* RuO2(ads) → RuO(ads) + O(ads) on Ru(0001) at a CO precoverage of 3.9 nm⁻², surface cell area 1.02 nm²: RPBE//rev-vdW-DF2 (remark: any barrier to entering the layer is left out) energy of the transition state relative to the gas-phase reactant -2.62 eV
* Rh(CH2CHCH2)3(ads) → Rh(CH2CHCH2)2(CH2CHCH)(ads) + H(ads) on Rh(111) at a NH precoverage of 5.7 nm⁻², surface cell area 1.57 nm²: optB88-vdW//rev-vdW-DF2 (remark: the same calculation in rev-vdW-DF2 missed its lab check on clean surfaces' barriers; the barrier may be too low, as DFT didn't follow the whole path; any barrier to entering the layer is left out; DFT didn't follow the whole path) energy of the transition state relative to the gas-phase reactant 0.16 eV
* the reaction cyclo[CH2CH2CH2CH2CH2]* → cyclo[CH2CH2CH2CH2CH]* + H* on Mo(111): RPBE//rev-vdW-DF2 energy of the transition state relative to the gas-phase reactant 0.86 eV
* elementary step HCHO* → HCO* + H* on F-covered Ir(111) with 13.6 preadsorbed F atoms per nm², surface cell area 1.03 nm²: RPBE//rev-vdW-DF2 (remark: any barrier to entering the layer is left out) energy of the transition state relative to the gas-phase reactant -0.01 eV
* the reaction SiBr2* → SiBr* + Br* on Si-terminated C54-TiSi2(111) precovered with 17.6 Si per nm², 1.36 nm² cell: r²SCAN+rVV10//rev-vdW-DF2 (remark: the same calculation in rev-vdW-DF2 missed its lab check on clean surfaces' barriers; the layer has a lower arrangement that the search missed; the barrier may be far too high, as the path may not begin at the reactant's lowest pose; the surface itself rearranges; the layer rearranges into a lower form than its reference; the search may have missed a lower arrangement of the layer) energy of the transition state relative to the gas-phase reactant -2.73 eV
* reaction Al(CH3)3* → Al(CH3)2* + CH3* on Al-terminated θ-CuAl2(001) precovered with 1.6 hfac per nm², 1.83 nm² cell, hfac: hexafluoroacetylacetonate: r²SCAN+rVV10//rev-vdW-DF2 (remark: the same calculation in rev-vdW-DF2 missed its lab check on clean surfaces' barriers; the barrier may be far too high, as the path may not begin at the reactant's lowest pose; the surface itself rearranges; the layer rearranges into a higher form than its reference, and a lower one may exist) energy of the transition state relative to the gas-phase reactant -0.93 eV
* the reaction SiH4* → SiH3* + H* on Si-terminated tetragonal MoSi2(112) precovered with 16.9 Si per nm², 1.24 nm² cell: RPBE//rev-vdW-DF2 (remark: the layer has a lower arrangement that the search missed; the surface itself rearranges; counts from the reactant's rearranged layer) energy of the transition state relative to the gas-phase reactant 0.64 eV